Calculated properties

A-type La$_{2}$O$_{3}$, $\mathrm{N_{O}}$-$\mathrm{N_{O}}$ associate, charge -1, spin 1/2, on the O site with 6 La at a mean 2.73 Å and the O site with 4 La at a mean 2.39 Å, about Cs symmetry, nucleus: La with 6 O at 2.35 to 2.74 Å and 1 N at 2.74 Å, 2.74 Å from the atom with the most spin, mean of 2 alike / r2SCAN on HSE06 geometries (remark: this charge is never the stable one; the isotropic part lacks core polarization) / isotropic HFCC for lanthanum-139: 27.2 MHz / anisotropic ¹³⁹La hyperfine coupling constant b (A∥ = a + 2b): 14.6 MHz
gaseous CaBr, name: calcium monobromide / binary-encounter-Bethe (BEB) theory on G0W0 levels//ωB97X-D3(BJ) (remark: not checked against measurements) / total ionisation cross section σ$_{ion}$ for 8 eV electrons: 0.905 Å² / total ionisation cross section σ$_{ion}$ for 10 eV electrons: 1.77 Å² / total ionisation cross section σ$_{ion}$ for 12 eV electrons: 3.33 Å² / total ionisation cross section σ$_{ion}$ for 15 eV electrons: 5.34 Å² / total ionisation cross section σ$_{ion}$ for 20 eV electrons: 7.45 Å² / total ionisation cross section σ$_{ion}$ for 30 eV electrons: 9.31 Å²
hydroxylated bixbyite Y2O3(111), with 3.1 bridging OH per nm², band of the Si-O stretch of O bonded to Si and two Y (one mode per cell) at the reacting site after the step O-H* + SiMe3(NMe2) → O-SiMe3* + HNMe2, 1.9 nm² cell / DFT (PBEsol) (remark: such values missed their lab check in r2SCAN+rVV10; the product may have lower forms) / harmonic frequency ω: 926 1/cm
the aqueous cleavage of the Sn-O bond of Sn(CH3)(OH)2-OSn(OH)2CH3 (a cluster model of a tin-oxo resist) by NH3, 3 further explicit waters, etchant at 1 mol/L, a path on which the metal first binds the new group / ωB97M-V/SMD//B3LYP-D4 (remark: this method missed its lab check; the metal has fewer neighbors than in many solids, so may react far more easily than its film; the metal may hold too few waters; ωB97M-V's barriers on metals are below measured ones; forms with a further bridge, which can be much lower, were left out) / gas-phase electronic term ΔE‡_gas of the Gibbs energy of activation at 25 °C: 34.9 kJ mol⁻¹ / implicit solvation contribution to the free energy barrier at 25 °C: -15.0 kJ mol⁻¹ / ZPE correction to the activation free energy at 25 °C: -1.0 kJ mol⁻¹ / ΔH‡_thermal (25 °C, excl. ZPE): -3.2 kJ mol⁻¹ / −TΔS‡ at 25 °C: 8.1 kJ mol⁻¹
bare TiC(100), etch step CCl4(g) → CCl3 (on 2 Ti) + Cl (on 1 Ti), where the CCl3 is held only through its Cl, with no bond from its C to the surface (CCl4 breaking its C-Cl bond), 1.21 nm² cell / RPBE//r2SCAN+rVV10 (remark: not checked against measurements) / intrinsic activation energy (relative to the adsorbed reactant): 0.40 eV / transition-state energy vs. reactants at infinite separation: 0.72 eV / reverse barrier: 0.07 eV / effective barrier, defined as the largest rise from any state to a later state: 0.72 eV
hexagonal tantalum nitride TaN (P$\bar{6}$2m, hexagonal), point defect $\mathrm{Co_{Ta}}$, lowest-energy inequivalent site / optB86b-vdW on r2SCAN geometries (remark: not checked against measurements; may not be converged with the cell's size) / defect formation energy of dissolved Co, chemical potentials fixed by bulk Co and bulk Ta: 3.08 eV
a-In-Zn-O (cation ratio In:Zn = 1:5), H atom (neighbours Zn at 1.71 Å (which has 3 O), Zn at 1.73 Å (4 O); nearest O at 2.61 and 2.62 Å) at an O vacancy with one H 2.1 Å away (charge 0; as H on metal; the missing O was bonded to 4 Zn; the metals nearest to the vacant site are Zn at 1.9 Å, Zn at 2.0 Å, Zn at 2.1 Å, Zn at 2.4 Å and Zn at 2.7 Å) / DFT (r2SCAN) (remark: not checked against measurements; a learned potential made the glass; it may ionize in a larger cell; this form is never the stable one in HSE06) / isotropic ¹H HFCC: 51.8 MHz / principal value of A(¹H) with the smallest magnitude: 50.4 MHz / A$_{mid}$(¹H) (hyperfine principal value of intermediate magnitude): 50.5 MHz / principal ¹H hyperfine coupling constant of greatest magnitude: 54.6 MHz
reaction Ru(cymene)(chd)* → Ru(cyclo[CH2CHCHCHCHCH])(cymene)* + H* on Ru(0001) precovered with 7.5 O per nm², 1.59 nm² cell, chd: 1,3-cyclohexadiene, cymene: p-cymene / RPBE//rev-vdW-DF2 (remark: any barrier to entering the layer is left out) / transition-state energy referenced to the vapour-phase reactant: 1.41 eV
thermal AB cycle for Ir ALD on Ir(100) (A: (MeCp)Ir(chd), B: H$_{2}$), doses: 10 Pa for 2 s then 100 Pa for 10 s, with 5 s purges, chd: 1,3-cyclohexadiene / a mean-field microkinetic model on rev-vdW-DF2 (worse than guessing on published processes) (remark: this model missed its lab check; the precursor already loosens a ligand as it lands; the model has no sink for the precursor's carbon, so any that stays limits growth; the precursor may go on decomposing, so the real window may end far lower; the film may be impure) / ALD window lower temperature limit, 50–400 °C scan: 250 °C
amorphous Ga-Zn oxide (Ga:Zn = 1:2), O atom (bonded to 1 Ga and 2 Zn; 2.85 Å from the defect) at interstitial H (charge -1; as H on metal; nearest metals Ga at 1.6 Å, Ga at 2.4 Å, Zn at 3.0 Å, Zn at 3.2 Å and Zn at 3.3 Å) / DFT (r2SCAN) (remark: not checked against measurements; a learned potential made the glass; usually not the lowest form at this charge; includes a lasting rearrangement of the glass; without the cell's charged background, about 0.2 eV higher per unit of positive charge; with the core hole its sign may differ) / initial-state contribution to the O 1s binding energy shift from the average over O atoms in the defect-free film: -0.51 eV / defect-induced initial-state shift in the O 1s binding energy of the same atom: 0.06 eV
short-circuited Ru(0001)/Pca2_1-HfO$_{2}$(111)/Ru(0001) heterostructure, 6 cation planes thick, hcp Ru strained to fit the film, abrupt single-domain model, polarization counted from cubic fluorite, with 1 O added for each outermost cation at its top interface / TASK on r2SCAN+rVV10 geometries (remark: not checked against measurements; such voltages were far off in lab checks, mostly with the wrong sign) / built-in potential at zero displacement field (top minus bottom electron barrier): 0.88 V
an extra Co atom in amorphous Al2SiO5, charge +2, Fermi level at mid-gap, mean over cells' lowest sites / HSE06 on r2SCAN geometries (remark: not checked against measurements; a learned potential made the glass) / solution energy relative to a free Co atom: -3.22 eV